Computed values

Crystal  Theory  Remark  D_0 [eV]
gas-phase dissociation Hf(MeCp)Me → HfMe + MeCp  CCSD(T)//ωB97X-D3(BJ)  not checked against measurements  4.30